First-principles data

Calculations on Cu on the Mg site in rock-salt MgO (charge +1, spin 1, about Oh symmetry, nucleus: Mg with 6 O at 2.07 to 2.21 Å, 4.24 Å from the atom with the most spin, mean of 6 alike) with DD-PBE0 on HSE06 geometries yield a quadrupole coupling eQVzz/h of ²⁵Mg of 4.47 MHz and a net spin on the atom (in its Voronoi cell) of 0.005 electrons.